DFT results

| Formula | Symmetry | Case | Theory | Remark | Result | lab value |
|---|---|---|---|---|---|---|
| MoCoNi2Si5 | I-4m2 | rhenium-on-molybdenum substitution (Re_Mo), 1-in-5 replacement | HSE | - | electronic density of states near the Fermi level (within about 0.4 eV) 0.277 states/eV per atom | - |
| Ti6As2O | C2/m | - | MACE-MPA-0 (machine-learned potential) | - | cell volume per atom 14.5 Å3/atom | - |
| fcc Pt | - | - | r²SCAN | - | electronic density of states near the Fermi level (within about 0.2 eV) 1.753 states/eV per atom; average v_F 4.301 10⁵ m/s | - |
| Mg3PdIn (110) | C2/m | slab thickness = 8.3 Å | r²SCAN | - | γ_surf 0.89 J m⁻² | - |
| HfZrWIr | F-43m | - | DFT-LDA | - | cell volume per atom 17.0 Å3/atom | - |
| CuAl2Se4 | I-42m | - | GGA-PBEsol | - | electronic density of states near the Fermi level (within about 0.4 eV) 0.472 states/eV per atom | - |
| K2H2MnOF5 | P21/m | sulfur-on-oxygen substitution (S_O), 1-in-4 replacement | HSE | not the ground state | a-axis lattice constant 6.293 Å; cell parameter along the b axis 8.187 Å; lattice constant c 6.341 Å; average distance from the dopant site to its 2 nearest neighbors 1.352 Å; relative change in volume per atom 2.910 % | - |
| WRu2Ga (110) | P4/mmm | slab thickness = 6.3 Å | r2SCAN+SOC | - | work function 4.84 eV | - |
| ZnSiO3 | Pnma | neutral silicon vacancy defect (Vac_Si), 40-atom simulation cell | r²SCAN | doubtful: the cells may differ in a second way, such as a distortion that only some of them made, so their differences needn't come from the stated change | greatest distance moved by any host atom 0.717 Å | - |
| PbBiPO5 | P-1 | - | r2SCAN+rVV10 | - | formation energy per atom -1.97 eV atom⁻¹ | - |
| Ti2Se3 | R-3c | - | optPBE-vdW | - | electronic density of states near the Fermi level (within about 0.2 eV) 0.753 states/eV per atom | - |
| Sc3GeTe2 | C2/c | silicon-on-germanium substitution (Si_Ge), 1-in-6 replacement | r²SCAN | - | a-axis lattice constant 7.145 Å; cell parameter along the b axis 12.19 Å; lattice constant c 7.035 Å; average distance from the dopant site to its 6 nearest neighbors 2.731 Å; relative change in volume per atom -0.077 % | - |
| BaScV2O8 | P-3m1 | neutral oxygen vacancy defect (Va_O) (1-fold site), 36-atom simulation cell | HSE | - | electronic density of states near the Fermi level (within about 0.4 eV) 0.162 states/eV per atom; spin polarization around the Fermi energy -33.76 %; net spin magnetization integrated over the cell 1 Bohr magnetons; largest on-site spin moment 0.394 Bohr magnetons | - |
| Mn2As | F-43m | - | r²SCAN | - | net magnetization 1.36 Bohr magnetons per atom | - |
| NbW3S6Se2 | P3m1 | - | optB88-vdW | - | electronic density of states near the Fermi level (within about 0.4 eV) 0.208 states/eV per atom | - |
| FePt5Zn4 (101) | P4/mmm | slab thickness = 11.1 Å | HSE12 | - | electronic density of states near the Fermi level (within about 0.2 eV) 0.202 states/eV per atom; spin polarization around the Fermi energy -5.70 %; largest on-site spin moment 3.545 Bohr magnetons | - |
| Ti8Nb (001) | I4/mmm | slab thickness = 6.0 Å | HSE | - | work function 3.79 eV | - |
| Ag2SiTe3 (010) | Cmc21 | slab thickness = 7.6 Å | r²SCAN | - | γ_surf 0.17 J m⁻² | - |
| Y3Ru3Ga8 | C2/m | - | HSEsol | - | electronic density of states near the Fermi level (within about 0.4 eV) 0.394 states/eV per atom | - |
| ordered GaTe0.25S0.75 | P3m1 | arsenic-on-tellurium substitution (As_Te), 1-in-4 replacement | HSE06+D3(BJ) | - | calculated max. energy gap near E_F 0.664 eV; calculated energy gap between occupied and unoccupied states 0.000 eV | - |
| Li2O | Fm-3m | boron-on-lithium substitution (B_Li), 1-in-32 replacement | DFT-LDA | - | calculated max. energy gap near E_F 3.402 eV; calculated energy gap between occupied and unoccupied states 3.402 eV | undoped Li2O (Fm-3m): band gap = 8.0 eV (single crystal) |
| Ti6CoGa2 | P-62m | manganese-on-titanium substitution (Mn_Ti) (14-fold site), doped with 5.56% manganese | r²SCAN | - | electronic density of states near the Fermi level (within about 0.4 eV) 0.996 states/eV per atom; net spin magnetization integrated over the cell 0.088 Bohr magnetons; largest on-site spin moment 3.638 Bohr magnetons; spin polarization around the Fermi energy 3.95 % | - |
| NiZrGeAs | P4/nmm | - | GGA-PBEsol | without LO-TO splitting | ω_max(Γ) 267 cm⁻¹ | - |
| Fe6Co5Ni | P-3m1 | - | SevenNet-l3i5 (machine-learned potential) | - | c44 50.32 GPa; isotropic Poisson ratio (VRH) 0.372; polycrystalline longitudinal sound velocity 6.598 km/s; transverse sound velocity v_t of the polycrystalline aggregate 2.977 km/s; Debye temperature Θ_D from the average sound velocity 442.7 K | - |
| Zn6S3Se2Te | P3m1 | lithium-on-zinc substitution (Li_Zn) (site 4 of 6), 1-in-18 replacement | HSE | - | calculated max. energy gap near E_F 1.590 eV; calculated energy gap between occupied and unoccupied states 0.000 eV | - |
| MoIr | P4/mmm | (110) surface, 9.7 Å film | GGA-PBEsol | - | γ_surf 3.56 J m⁻² | - |
| Hf4VN4 | I4/m | (100) surface, 3.4 Å film | r²SCAN | - | electronic density of states near the Fermi level (within about 0.2 eV) 0.344 states/eV per atom; spin polarization around the Fermi energy 10.59 %; largest on-site spin moment 1.974 Bohr magnetons | - |
| Sr2Zn3Al5 | P-4m2 | - | GGA-PBEsol | doubtful | electronic density of states near the Fermi level (within about 0.4 eV) 0.345 states/eV per atom | - |
| ordered YAs0.2Sb0.8 (001) | I4/mmm | slab thickness = 15.1 Å | GGA-PBEsol | - | work function 4.14 eV | - |
| Sc6Sb5Se (010) | C2/m | slab thickness = 18.3 Å | HSE | - | work function 4.09 eV | - |
| MgMo4Ir5 | P4/mmm | (101) surface, 11.0 Å film | HISS | - | calculated bandgap 0.00 eV | - |
| powellite (CaMoO4) | - | gallium-on-calcium substitution (Ga_Ca), 1-in-4 replacement | GGA-PBEsol | doubtful: differences from other cells or methods may come from unequal k-meshes, smearings or other settings | largest on-site spin moment 0.151 Bohr magnetons | - |